Calculated properties

Formula, Symmetry, Case, Method, Remark, Result
D023-Ga3Zr, -, "(001) surface, Ga-terminated, with Zr beneath and, on the other side, terminated by 2 Ga, with Ga beneath", r2SCAN, -, mean specific surface energy 1.28 J/m2; average isotropic surface stress (positive = tensile) 0.4 N/m
ordered CdSe0.5S0.5, P3m1, nitrogen substitutional on sulfur, r2SCAN+rVV10 with HSE06 band edges, -, (0/−) acceptor level above the valence band 0.30 eV; (0/−) acceptor level below the conduction band 1.43 eV
ZnGaAlO4, Imma, "Ga on Al's site, in the growth that favours it most", r2SCAN with HSE06 band edges, -, defect formation energy with E_F halfway between the VBM and CBM 0.08 eV
TaMgN2, I4_1/amd, -, r2SCAN, -, DOS(E_F) (with SOC) 0.20 per eV per atom; atomization energy per atom with SOC 5.99 eV per atom
Ag3Sn2Si3P6, I-43m, -, r2SCAN, -, distance to the convex hull 0.0 meV atom⁻¹; E_coh 3.70 eV per atom; mass per unit volume 4.90 g/cm3; ΔH_f (incl. SOC) -0.165 eV per atom
3C-SiC, F-43m, "ruthenium substitutional on carbon, at the defect's most favorable μ limit", r2SCAN with HSE06 band edges, further charges may be stable, "defect formation energy ΔH_D,q (q = +3, E_F = E_V) 4.80 eV; defect formation energy ΔH_D,q (q = +2, E_F = E_V) 4.45 eV; defect formation energy ΔH_D,q (q = +1, E_F = E_V) 5.21 eV; defect formation energy ΔH_D,q (q = 0, E_F = E_V) 5.97 eV; defect formation energy ΔH_D,q (q = -1, E_F = E_V) 8.72 eV"
Mg2SrO3, Immm, -, r2SCAN, -, shortest Mg–O bond length 2.00 angstrom; shortest Sr–O bond length 2.66 angstrom
ScGeO, P4/nmm, "(101) surface, GeO-terminated, with Sc beneath", r2SCAN, -, WF 4.30 eV
BiSb3Te6, R3m, "neutral antimony monovacancy, Wyckoff position 3a at (0, 0, 0.5), Sb-rich limit", r2SCAN+rVV10, -, unrelaxed formation energy E_f 1.36 eV
Zn4TeSe3, R3m, "Se vacancy, site 3a at 0 0 0.56, in the growth that favours it most", r2SCAN+rVV10 with HSE06 band edges, further charges may be stable, "defect formation energy ΔH_D,q (q = +2, E_F = E_V) 1.39 eV; defect formation energy ΔH_D,q (q = +1, E_F = E_V) 2.30 eV; defect formation energy ΔH_D,q (q = 0, E_F = E_V) 2.29 eV; defect formation energy ΔH_D,q (q = -1, E_F = E_V) 3.72 eV; defect formation energy ΔH_D,q (q = -2, E_F = E_V) 4.82 eV; defect formation energy ΔH_D,q (q = -3, E_F = E_V) 7.27 eV"
Na3BP2, P2_1/c, phosphorus interstitial, r2SCAN with HSE06 band edges, -, number of unpaired electrons in the +1 charge state 0.00; number of unpaired electrons in the 0 charge state 1; number of unpaired electrons in the -1 charge state 0.00
chalcopyrite MgSiAs2, I-42d, Nd on Mg's site, r2SCAN with HSE06 band edges, 4f levels left out, (+/0) donor level above the valence band 1.69 eV; (+/0) donor level below the conduction band 0.12 eV
WNi4, I4/m, "(110) surface, ending in Ni over Ni and W", r2SCAN, -, WF 4.51 eV
monoclinic ZrO2, -, "carbon substitutional on oxygen, crystallographic site 4e, x/a = 0.05, y/b = 0.76, z/c = 0.02", DD-RSH-CAM, -, (4+/3+) transition level above the valence band 3.09 eV; (4+/3+) transition level below the conduction band 3.08 eV; (+/2−) transition level above the valence band 3.57 eV; (+/2−) transition level below the conduction band 2.60 eV
HfTi3C4, Pm-3m, "(110) surface, ending in half a plane of Ti2C2 over HfTiC2", r2SCAN, -, WF 4.29 eV
In8Ba8O19, Cm, "(110) surface, Ba-terminated, with O and InO beneath, from the bulk band edges", r2SCAN, -, E_vac − E_VBM 3.62 eV
Ca3B2N4, Pnnm, "N vacancy, site 8h at 0.23 0.41 0.16, in the growth that favours it most", r2SCAN with HSE06 band edges, further charges may be stable, defect formation energy with E_F halfway between the VBM and CBM 0.12 eV
NiPt0.5Fe0.5, P4/mmm, chemically disordered alloy, r2SCAN, -, average magnitude of the local Ni spin moment (atomic spheres) 0.86 μ_B; average magnitude of the local Fe spin moment (atomic spheres) 3.19 μ_B; average magnitude of the local Pt spin moment (atomic spheres) 0.33 μ_B
ZnGaInO4, P2/m, "defect pair of fluorine at an interstitial site and a nitrogen substitutional on oxygen, compositionally ordered alloy", HSE06, N_O–F_i(+2) can rearrange into a lower defect; N_O–F_i can rearrange into a lower defect, total magnetisation (charge state +2) 0 μ_B
Y0.5Sr0.5Si, Cmcm, random alloy, r2SCAN, -, mixing energy 83.1 meV atom⁻¹; solid-solution interaction parameter W 0.665 eV per shared site; mass per unit volume 3.97 g/cm3; relative volume of mixing ΔV_mix/V_Vegard -1.0 %
ordered Sr0.5Ca0.5GaN, P4mm, "(100) surface, terminated by half a layer of CaGaN, with SrGaN beneath", r2SCAN, -, perpendicular relaxation of the outermost calcium atoms away from the slab's central plane -0.30 angstrom; perpendicular relaxation of the outermost gallium atoms away from the slab's central plane 0.27 angstrom; perpendicular relaxation of the outermost nitrogen atoms away from the slab's central plane -0.09 angstrom
RhCoCa3O6, R-3c, "(11-20) surface, terminated by 2 Ca, with 2 O beneath", r2SCAN, -, perpendicular relaxation of the outermost calcium atoms away from the slab's central plane -0.28 angstrom
InAu2Tb2, P4/mbm, "single Au ↔ In site swap, charge: 0", r2SCAN, -, antisite pair formation energy (nearby sites) 1.31 eV
ordered Hf0.75Ti0.25O2, P-1, oxygen interstitial, r2SCAN with HSE06 band edges, -, 0–0 transition energy for hole capture starting from charge state -1 2.45 eV; Franck–Condon shift for hole capture at charge -1 2.00 eV